Calculated properties

We ran SOGGA on Y₈Ge₅Te in I-4 and found that its N(E) within ~0.4 eV of EF is 0.684 states/eV per atom. When a neutral Se monovacancy (site 2 of 3) in Sb₆S₂Se₃Te₄ in P1 (relative to the pure elements, supercell of 30 atoms) is calculated with PBEsol+D3(BJ) (remark: doubtful: it includes the strain energy of another functional's geometry), the formation energy E_f is 1.64 eV.